Computed values

BaNbP$_2$O$_8$ in #12, [100] axis strained uniaxially by +2.25%; MACE-MPA-0 (machine-learned potential); average volume per atom 15.6 A^3/atom